With BEEF-vdW, we obtain for KNaPH (space group P3m1) (+3% uniaxial strain along [11-20]) a V/N of 24.7 Å^3/atom. Calculations on Co2 Mn1 Pt8 (space group C2/m) with PBEsol yield a V/N of 14.1 Å^3/atom. With MACE-MPA-0 (machine-learned potential), we obtain for Ag2 Cl1 Cs1 O1 (space group P4/mmm) (remark: doubtful: it relaxed to a cell whose proportions differ from the given one's by over 8%) a V/N of 27.5 Å^3/atom. Calculations on Ag2 Al1 S4 Tl1 (space group I-4) with PET-OMat-S (machine-learned potential) yield a V/N of 24.0 Å^3/atom. With PET-MAD-S 1.6 (machine-learned potential), we obtain for Au4SnGeSb2 (space group P2/m) (remark: doubtful: it relaxed to a cell whose proportions differ from the given one's by over 8%) a V/N of 22.1 Å^3/atom. With MACE-MPA-0 (machine-learned potential), we obtain for C4 Cr1 Mo2 W1 (space group Cm) a V/N of 9.9 Å^3/atom. With LDA, we obtain for Ba2 Hg1 N1 Ru1 (space group P4/mmm) a V/N of 23.9 Å^3/atom. Calculations on Al4 As3 Ga2 P3 (space group Pm) with r2SCAN yield a V/N of 21.6 Å^3/atom. Calculations on Ta2VPd9 (space group P4/mmm) with PBEsol yield a V/N of 14.8 Å^3/atom. With r2SCAN+D3(BJ), we obtain for C17 Fe5 O16 Pt1 (space group P-1) a V/N of 14.3 Å^3/atom. With MACE-MPA-0 (machine-learned potential), we obtain for Ag2 Cu1 In2 Ni1 (space group P3m1) (ε_biax = -1.5% in the (0001) plane) a V/N of 16.7 Å^3/atom. Calculations on Fe3NiSi4 (space group R3) (at 7.5 GPa) with GAM yield a V/N of 10.2 Å^3/atom.